BaCrLaO4 in I4mm, No. 107
functional: r2SCAN+U shifted to the HSE06 gap
photon energy at which the direct absorption coefficient reaches 1 μm⁻¹: 4.45 eV
calculated absorption threshold measured from the band-gap energy: 0.63 eV
photon energy at which the direct absorption coefficient reaches 10 μm⁻¹: 5.29 eV
direct contribution to the absorption coefficient at 589 nm: 0.00 per μm
ideal solar cell efficiency for a 0.5 μm thick absorber with direct absorption only: 0.0 %